Within r2SCAN meta-GGA, Hf3TiGe2 in No. 42 (remark: without LO-TO splitting) is found to have a top optical phonon of 271 cm⁻¹.